Computed values

| crystal | space group | theory | remark | energy of mixing from Sc2Ag3 and Y2Ag3 in the I4/mmm structure [meV/atom] |
|---|---|---|---|---|
| Ag<sub>3</sub>ScY | Cmcm, #63 | AM05 | doubtful: it includes the strain energy of another functional's geometry | 13.74 |